Simulation summary

Q: What does ωB97M-V//r²SCAN+rVV10 give for the reaction Ru(tmm)(CO)3 → Ru(tmm)(CO)2* + CO (Ru(tmm)(CO)3 = tricarbonyl(trimethylenemethane)ruthenium) at a full inhibitor layer of benzotriazole (bound by benzotriazole + OH* → C6H4N3* + H2O; 2.1 per nm²), less one molecule per cell, on amorphous SiO2 film surface with an areal OH density of 4.1/nm² (1.45 nm² surface unit cell) (remark: not checked against measurements; a lower path may exist; from a constrained structure, not a true saddle; one patch of a glass that a learned potential made; the reference layer relaxed to a lower form; the slab has a lower form)?
A: The transition-state level, with the zero of energy at the separated reactants is 1.26 eV, the transition-state energy relative to the adsorbed state is 2.05 eV and the inhibitor-induced shift in transition-state energy (inhibited minus uninhibited surface, each at its best site) is 0.42 eV.

Q: What does r²SCAN+rVV10 give for the reaction O-H* + Hf(NEtMe)4 → O-Hf(NEtMe)3* + HNEtMe (Hf(NEtMe)4 = tetrakis(ethylmethylamido)hafnium) at a full inhibitor layer of trimethoxy(propyl)silane (bound by Si(nPr)(OMe)3 + H* → SiC5H13O2* + CH4O; 2.5 per nm²) on amorphous HfO2 film surface with an areal OH density of 6.7/nm² (1.19 nm² surface unit cell) (remark: not checked against measurements; from a constrained structure, not a true saddle; one patch of a glass that a learned potential made)?
A: The transition-state level, with the zero of energy at the separated reactants is 2.99 eV, the transition-state energy relative to the adsorbed state is 3.74 eV and the inhibitor-induced shift in transition-state energy (inhibited minus uninhibited surface, each at its best site) is 5.15 eV.

Task: estimate the r²SCAN+rVV10 result for the reaction AlEt3 → AlEt2* + Et* (AlEt3 = triethylaluminium) at a full inhibitor layer of (dimethylamino)trimethylsilane (bound by SiMe3(NMe2) → SiC5H14N* + ½ H2; 1.9 per nm²) on pristine Ru(0001) (1.57 nm² surface unit cell) (remark: not checked against measurements; the inhibitors move aside, over an unknown barrier; the top may be a constrained point on the way into the layer).
Answer: transition-state level, with the zero of energy at the separated reactants -0.10 eV

Task: estimate the optB88-vdW//r²SCAN+rVV10 result for the reaction Hf(NMe2)4 → C8H23HfN4* + H* (by C-H scission; Hf(NMe2)4 = tetrakis(dimethylamido)hafnium) at a full inhibitor layer of pivalic acid (bound by tBuCOOH → C5H9O2* + ½ H2; 3.4 per nm²) on pristine Cu(111) (1.48 nm² surface unit cell) (remark: not checked against measurements; the inhibitors move aside, over an unknown barrier).
Answer: transition-state level, with the zero of energy at the separated reactants 0.94 eV and transition-state energy relative to the adsorbed state 1.73 eV

Q: What does optB88-vdW//r²SCAN+rVV10 give for the reaction [C6H5N]H* + Mo(NMe2)4 → [C6H5N]Mo(NMe2)3* + HNMe2 (Mo(NMe2)4 = tetrakis(dimethylamido)molybdenum) at a full inhibitor layer of aniline (bound by aniline + OH* → C6H6N* + H2O; 4.5 per nm²), less one molecule per cell, on amorphous Al2O3 film surface with an areal OH density of 7.2/nm² (1.11 nm² surface unit cell) (remark: not checked against measurements; an unconfirmed saddle; its electronic state is in doubt; one patch of a glass that a learned potential made; the slab has a lower form)?
A: The transition-state level, with the zero of energy at the separated reactants is 1.43 eV and the transition-state energy relative to the adsorbed state is 2.37 eV.

Task: estimate the r²SCAN on r²SCAN+rVV10 geometries result for the reaction Si-C + HBr → Si-Br + H-C of one molecule with one Si-C bond in amorphous hydrogenated silicon carbonitride (a-SiCN:H) containing 39 at.% hydrogen (Si36N22C28H54 model) (site selected as typical, Si–C distance 1.87 Å, first shell of 1 N and 3 C for the attacked Si, 2 H and 2 Si for the leaving C, Si–C–neighbor angles 105°, 113°, 117°) (remark: barely checked against measurements; the glass is a bond-switching model; other bonds change too; probably about 0.2 eV too low, to judge by coupled cluster on molecules; the highest of 2 saddles).
Answer: reaction barrier measured from the free molecule and the empty glass 2.26 eV and activation energy Ea from the lowest-energy pre-reaction state at the bond 2.44 eV

Task: estimate the rev-vdW-DF2//r²SCAN+rVV10 result for the reaction Ru(EtCp)2 → C14H17Ru* + H* (by C-H scission, and then H2O leaves to the gas; Ru(EtCp)2 = bis(ethylcyclopentadienyl)ruthenium) at a full inhibitor layer of (dimethylamino)trimethylsilane (bound by SiMe3(NMe2) + H* → SiC3H9* + C2H7N; 2.8 per nm²), less one molecule per cell, on Cu2O(100) with 5.6 bridging OH/nm² (model of native copper oxide) (1.43 nm² surface unit cell) (remark: not checked against measurements; from a constrained structure, not a true saddle; the highest top is that of the by-product's leaving; the true top may be higher).
Answer: transition-state level, with the zero of energy at the separated reactants 1.08 eV, transition-state energy relative to the adsorbed state 1.80 eV and energy of an earlier top, at which the bonds change (relative to the separated reactants) 0.86 eV

Q: What does optB88-vdW//r²SCAN+rVV10 give for the reaction MoOF4 → MoOF3* + F* at a full inhibitor layer of butanethiol (bound by BuSH → C4H9S* + ½ H2; 5.9 per nm²), less one molecule per cell, on bare Mo(110) (1.54 nm² cell) (remark: not checked against measurements; the inhibitors move aside, over an unknown barrier; the top may be a constrained point on the way into the layer)?
A: The transition-state level, with the zero of energy at the separated reactants is -1.00 eV.

Task: estimate the ωB97M-V//r²SCAN+rVV10 result for the reaction O-H* + MoOF4 → O-MoOF3* + HF on hydroxylated monoclinic ZrO2(-111), with 4.5 bridging OH per nm² (1.33 nm² cell) (remark: r2SCAN+rVV10 missed its lab check on barriers; a lower path may exist).
Answer: transition-state level, with the zero of energy at the separated reactants -2.22 eV

Q: What does r²SCAN+rVV10 give for the reaction MoCl4* + H2 → MoHCl3* + HCl on TiN(111), with a full layer of O in the places of the next N, and H on one O in three, carrying the product of O-H* + MoCl5 → O-MoCl4* + HCl (0.93 nm² surface unit cell) (remark: not checked against measurements; a higher saddle may lie on the way; an unconfirmed saddle; the precursor's own reaction is doubtful)?
A: The transition-state level, with the zero of energy at the separated reactants is 0.86 eV.

Task: estimate the optB88-vdW//r²SCAN+rVV10 result for the reaction HfCp2Me2 → Hf(C5H5)2Me* + Me* (HfCp2Me2 = bis(cyclopentadienyl)dimethylhafnium) at a full inhibitor layer of acetic acid (bound by AcOH → C2H3O2* + ½ H2; 7.4 per nm²), less one molecule per cell, on pristine W(110) (1.48 nm² surface unit cell) (remark: not checked against measurements; from a constrained structure, not a true saddle; the inhibitors move aside, over an unknown barrier).
Answer: transition-state level, with the zero of energy at the separated reactants 5.05 eV, transition-state energy relative to the adsorbed state 5.66 eV and inhibitor-induced shift in transition-state energy (inhibited minus uninhibited surface, each at its best site) 6.61 eV

Q: What does HSE06-D3(BJ)//r²SCAN+rVV10 give for the reaction N-H* + Ru(EtCp)2 → N-Ru(EtCp)* + EtCpH (Ru(EtCp)2 = bis(ethylcyclopentadienyl)ruthenium) at a full inhibitor layer of 1,2,4-triazole (bound by triazole + NH2* → C2H2N3* + NH3; 3.4 per nm²), less one molecule per cell, on non-crystalline Si3N4 with 4.3 surface NH2 and 4.3 surface NH per square nanometer (1.16 nm² surface unit cell) (remark: not checked against measurements; its edge-sharing tetrahedra may be unusually reactive; one patch of a glass that a learned potential made; the slab has a lower form)?
A: The transition-state level, with the zero of energy at the separated reactants is 2.23 eV, the transition-state energy relative to the adsorbed state is 3.36 eV, the inhibitor-induced shift in transition-state energy (inhibited minus uninhibited surface, each at its best site) is 0.55 eV, the reaction energy to the adsorbed products, relative to the separated reactants is 1.28 eV and the E(separated products) − E(separated reactants) is 1.93 eV.